Computed values

Task: estimate the r2SCAN-D4//ωB97X-D3(BJ) result for the gas-phase dissociative ionization e⁻ + Ti(OMe)3(OSiMe3) → Ti(OMe)3 + OSiMe3⁺ (rearranged) + 2 e⁻ (remark: not checked against measurements).
Answer: 0 K thermochemical threshold energy 11.02 eV

Task: estimate the ωB97M-V//ωB97X-D3(BJ) result for the gas-phase ion-pair formation e⁻ + Ni(allyl)(hfac) → Ni(hfac)⁻ + allyl⁺ + e⁻ (hfac: hexafluoroacetylacetonato) (remark: not checked against measurements; a ground state's spin is unsure).
Answer: 0 K thermochemical threshold energy 9.00 eV

Q: What does B2GP-PLYP-D3(BJ)//ωB97X-D3(BJ) give for the gas-phase ion-pair formation e⁻ + MoCl2(NCMe)2 → MoCl(NCMe)2⁺ (rearranged) + Cl⁻ + e⁻ (NCMe: acetonitrile) (remark: not checked against measurements)?
A: The 0 K thermochemical threshold energy is 6.15 eV.

Q: What does PBE0-D3(BJ)//ωB97X-D3(BJ) give for the gas-phase dissociative electron attachment e⁻ + Mn(iPr-amd)2 → Mn(iPr-amd)⁻ + iPr-amd (iPr-amd: N,N'-diisopropylacetamidinato) (remark: not checked against measurements)?
A: The 0 K thermochemical threshold energy is 3.77 eV.

Task: estimate the CCSD(T)//ωB97X-D3(BJ) result for the dissociative attachment of a free electron to WF5(NH2) (gas phase, products WF4(NH2)⁻ and F) (remark: not checked against measurements; a large triples correction).
Answer: 0 K thermochemical threshold energy 2.81 eV

Q: What does r2SCAN-D4//ωB97X-D3(BJ) give for the gas-phase dissociative ionization e⁻ + Ge(NMe2) → Ge + NMe2⁺ (rearranged) + 2 e⁻ (remark: not checked against measurements; an atom's spin-orbit lowering may be too small)?
A: The 0 K thermochemical threshold energy is 9.12 eV.

Task: estimate the ωB97M-V//ωB97X-D3(BJ) result for the gas-phase ion-pair formation e⁻ + FeCpMe(CO)2 → FeCpMe(CO)⁻ + CO⁺ + e⁻ (remark: not checked against measurements; the double hybrid and the other functionals disagree).
Answer: 0 K thermochemical threshold energy 14.36 eV

Task: estimate the CCSD(T)//ωB97X-D3(BJ) result for the gas-phase ion-pair formation e⁻ + AlMe2(StBu) → AlMe(StBu)⁺ + CH3⁻ + e⁻ (remark: not checked against measurements).
Answer: 0 K thermochemical threshold energy 9.49 eV

Q: What does PBE0-D3(BJ)//ωB97X-D3(BJ) give for the gas-phase ion-pair formation e⁻ + NbF5(py) → NbF4(py)⁺ + F⁻ + e⁻ (py: pyridine) (remark: not checked against measurements)?
A: The 0 K thermochemical threshold energy is 8.76 eV.

Q: What does B2GP-PLYP-D3(BJ)//ωB97X-D3(BJ) give for the gas-phase dissociative electron attachment e⁻ + HfH(NMe2)2 → Hf(NMe2)2⁻ + H (remark: not checked against measurements)?
A: The 0 K thermochemical threshold energy is 2.96 eV.

Q: What does CCSD(T)//ωB97X-D3(BJ) give for the gas-phase dissociative ionization e⁻ + Ir(allyl)(CO)2 → Ir(CO)2 + allyl⁺ + 2 e⁻ (remark: not checked against measurements)?
A: The 0 K thermochemical threshold energy is 11.62 eV.

Task: estimate the CCSD(T)//ωB97X-D3(BJ) result for the gas-phase dissociative electron attachment e⁻ + SiH3(NsBu2) → SiH3 + NsBu2⁻ (remark: not checked against measurements).
Answer: 0 K thermochemical threshold energy 2.82 eV